Calculated properties

formula & space group & system & method & remark & result \\
\hline
orthorhombic CuAuIn2S4 & Fmm2 & Sn(In) & r²SCAN with HSE06 band edges & - & 0–0 transition energy for hole capture starting from charge state 0 1.36 eV; Franck–Condon shift for hole capture at charge 0 0.38 eV; mean phonon energy of the q → q + 1 hole-capture transition with q = 0 26 meV; lower bound on the Huang–Rhys factor S for hole capture in charge state 0 14.4; classical activation energy for non-radiative capture of a hole by the defect with charge 0 0.62 eV; emission peak energy for radiative hole capture in charge state 0 0.98 eV \\
monoclinic BaAlNbO5 & C2/c & Er(Ba) & r²SCAN with HSE06 band edges & further charges may be stable & 0–0 transition energy for hole capture starting from charge state 0 3.86 eV; Franck–Condon shift for hole capture at charge 0 0.75 eV; mean phonon energy of the q → q + 1 hole-capture transition with q = 0 87 meV; lower bound on the Huang–Rhys factor S for hole capture in charge state 0 8.6; classical activation energy for non-radiative capture of a hole by the defect with charge 0 3.20 eV; emission peak energy for radiative hole capture in charge state 0 3.10 eV \\
orthorhombic CdSbS2Cl & Pnma & Fe(Sb) & r²SCAN with HSE06 band edges & further charges may be stable & 0–0 transition energy for hole capture starting from charge state -1 1.27 eV; Franck–Condon shift for hole capture at charge -1 0.36 eV; mean phonon energy of the q → q + 1 hole-capture transition with q = -1 28 meV; lower bound on the Huang–Rhys factor S for hole capture in charge state -1 12.8; classical activation energy for non-radiative capture of a hole by the defect with charge -1 0.57 eV; emission peak energy for radiative hole capture in charge state -1 0.91 eV \\
brannerite-type ZnV2O6 & - & Zn(V) & r²SCAN with HSE06 band edges & further charges may be stable & 0–0 transition energy for hole capture starting from charge state -3 2.07 eV; Franck–Condon shift for hole capture at charge -3 0.67 eV; mean phonon energy of the q → q + 1 hole-capture transition with q = -3 45 meV; lower bound on the Huang–Rhys factor S for hole capture in charge state -3 14.8; classical activation energy for non-radiative capture of a hole by the defect with charge -3 0.74 eV; emission peak energy for radiative hole capture in charge state -3 1.40 eV \\